First-principles data

Ir(CH<sub>2</sub>CHCH<sub>2</sub>)<sub>3</sub>* → Ir(CH<sub>2</sub>CHCH<sub>2</sub>)<sub>2</sub>(CH<sub>2</sub>CCH<sub>2</sub>)* + H* on Ir(111) precovered with 5.0 O/nm² (A = 1.61 nm²) was studied in harmonic transition-state theory on optB88-vdW//rev-vdW-DF2 (remark: the same calculation in rev-vdW-DF2 missed its lab check on clean surfaces' barriers; any barrier to entering the layer is left out; may be too fast, as any rise to the separated fragments isn't counted), where its log10 of the reactive sticking coefficient at 300 °C, neglecting site blocking by the layer equals 0.0.

Within harmonic transition-state theory on r2SCAN+rVV10//rev-vdW-DF2, SiH(CH<sub>3</sub>)<sub>3</sub>* → Si(CH<sub>3</sub>)<sub>3</sub>* + H* on Ru(0001) precovered with 5.9 CH<sub>3</sub>/nm² (A = 1.02 nm²) (remark: the same calculation in rev-vdW-DF2 missed its lab check on clean surfaces' barriers; any barrier to entering the layer is left out; may be too fast, as any rise to the separated fragments isn't counted) is found to have a log10 of the reactive sticking coefficient at 300 °C, neglecting site blocking by the layer of -1.7.

Within harmonic transition-state theory on r2SCAN+rVV10//rev-vdW-DF2, the reaction MoCp(CO)2(NO)* → MoCp(CO)2* + NO* on Mo(110) precovered with 4.6 NH per nm² (A = 1.75 nm²) (remark: the same calculation in rev-vdW-DF2 missed its lab check on clean surfaces' barriers; the saddle has no imaginary mode on a rigid slab; a lower path, on which other bonds change too, may exist; may be too fast, as any rise to the separated fragments isn't counted) is found to have a log10 of the reactive sticking coefficient at 300 °C, neglecting site blocking by the layer of 0.0.

the splitting of surface-bound HI into hydrogen and iodine adatoms on the (111) face of rhodium already carrying 3.0 CH<sub>2</sub>CHCH<sub>2</sub> per square nanometer (A = 1.01 nm²) was studied in harmonic transition-state theory on r2SCAN+rVV10//rev-vdW-DF2 (remark: the same calculation in rev-vdW-DF2 missed its lab check on clean surfaces' barriers; any barrier to entering the layer is left out; the saddle is mainly another motion than the bond's breaking; the slab's lower magnetic state isn't used), where its log10 of the reactive sticking coefficient at 300 °C, neglecting site blocking by the layer equals 0.0.